DFT results

Compound	System	Theory	Remark	Electric quadrupole coupling constant C_Q of the O-17 nucleus [MHz]	Quadrupolar asymmetry parameter η_Q
InGaZnO4 in the amorphous phase	O atom (bonded to 2 In and 1 Ga; 3.58 Å from the defect) at an O vacancy (charge +2; the missing O was bonded to 2 In and 1 Zn; nearest metals In at 1.9 Å, In at 2.3 Å, Zn at 2.4 Å, Ga at 3.4 Å and Ga at 3.5 Å)	DFT-r2SCAN	such values missed their lab check; a learned potential made the glass; includes a lasting rearrangement of the glass	5.15	0.41